DFT results

Formula	Symmetry	Case	Theory	Remark	Result
Ti2FeCoSb2	R3m, no. 160	neutral point defect V_Sb (next to 1 Co and 3 Fe), 24 atoms per supercell	GAM	doubtful	spin polarisation in the vicinity of the Fermi level -55.72 %; total spin magnetic moment of the cell 3.012 μB; largest local spin magnetic moment μ_spin 2.268 μB
Co5Ni	P-62m, no. 189	(10-10)-oriented surface, d_slab = 7.4 Å	PBEsol	doubtful	spin polarisation in the vicinity of the Fermi level -76.18 %
Mn3Fe4	R3m, no. 160	-	r2SCAN	not the ground state	spin polarisation in the vicinity of the Fermi level -51.38 %; largest local spin magnetic moment μ_spin 3.540 μB
SrCo2PAs	I4mm, no. 107	(100)-oriented surface, d_slab = 3.8 Å	PBEsol	doubtful	spin polarisation in the vicinity of the Fermi level -8.21 %
Pd9NiIn2	P4/mmm, no. 123	point defect Ag_Pd (site 3 of 4), substitution level 1/18	LDA	doubtful	spin polarisation in the vicinity of the Fermi level -7.71 %; total spin magnetic moment of the cell 0.993 μB; largest local spin magnetic moment μ_spin 0.251 μB
Ir3Co2	R-3m, no. 166	(10-11)-oriented surface, d_slab = 4.6 Å	r2SCAN	-	spin polarisation in the vicinity of the Fermi level -10.04 %; largest local spin magnetic moment μ_spin 2.231 μB
cubic perovskite BaNbO3	Pm-3m	Mo substituting for Nb, 1 in 8	vdW-DF	doubtful	spin polarisation in the vicinity of the Fermi level -14.38 %; total spin magnetic moment of the cell 0.775 μB
ZrVAg2Ga4	P4mm, no. 99	-	HSE06	-	spin polarisation in the vicinity of the Fermi level -4.64 %; largest local spin magnetic moment μ_spin 2.499 μB
FePtCu	Imm2, no. 44	(100)-oriented surface, d_slab = 5.4 Å	AM05	doubtful	spin polarisation in the vicinity of the Fermi level -66.23 %
FeZn2	I4/mmm, no. 139	(110)-oriented surface, d_slab = 7.3 Å	PBEsol	doubtful	spin polarisation in the vicinity of the Fermi level -30.33 %
BaMgAg	-	(001) thin film, film thickness ~9 Å, plane indexed on the ordered lattice, Eu replacing the outermost Ba atoms	HSE06	-	spin polarisation in the vicinity of the Fermi level 8.19 %; largest local spin magnetic moment μ_spin 7.015 μB
PuNiC2	Amm2, no. 38	-	TM	-	spin polarisation in the vicinity of the Fermi level 74.04 %; largest local spin magnetic moment μ_spin 4.971 μB